Simulation summary

| formula | space group | case | method | remark | highest Γ-point phonon frequency [1/cm] |
|---|---|---|---|---|---|
| Ti$_2$ZrVGe$_2$ | P-4m2 | - | PET-MAD-S 1.6 (machine-learned potential) | without LO-TO splitting | 315 |
| Fe$_3$Si$_4$ | I4/mmm | - | GGA-PBEsol | without LO-TO splitting | 487 |
| ScPd2Ag | P4/mmm | on the lattice of ScPd2Cu | r²SCAN | without LO-TO splitting | 254 |
| AuF$_2$ | Cmce | uniaxial strain ε = -1% along [001] | r2SCAN+D3(BJ) | without LO-TO splitting | 493 |
| CsRbCd$_2$Bi$_2$ | P4mm | at the lattice parameters of CsRbMg$_2$Bi$_2$ | r²SCAN | without LO-TO splitting | 125 |
| Heusler ZrCu$_2$In | - | at 4 GPa | PET-OMAD-S (machine-learned potential) | without LO-TO splitting | 204 |
| Al$_4$NAs$_3$ | Amm2 | - | PET-OMAD-S (machine-learned potential) | without LO-TO splitting | 545 |
| Cu$_2$SnS$_3$ | Imm2 | (001) biaxial strain, ε$_∥$ = +2%, ε$_⊥$ = 0 | GGA-PBEsol | without LO-TO splitting | 321 |
| ordered PtS$_{0.75}$Se$_{1.25}$ | P3m1 | - | r2SCAN+D3(BJ) | without LO-TO splitting | 321 |
| PbSiS2Se2 | #5 | - | r²SCAN | without LO-TO splitting | 535 |
| ZrTe | P-6m2 | - | PET-OMat-S (machine-learned potential) | without LO-TO splitting | 208 |
| RuIr | P4/mmm | - | GGA-PBEsol | without LO-TO splitting | 179 |
| Ta3WCo2 | Fmm2 | - | r²SCAN | without LO-TO splitting | 353 |
| BaZrSi$_2$O$_7$ | C2 | at the lattice parameters of SrZrSi$_2$O$_7$ | r2SCAN+D3(BJ) | without LO-TO splitting | 1020 |
| MgAlIn$_2$ | I-4m2 | -1.5% (001) biaxial strain | MACE-MPA-0 (machine-learned potential) | without LO-TO splitting | 185 |
| MnB$_2$ | P6$_3$/mmc | - | r²SCAN | without LO-TO splitting | 982 |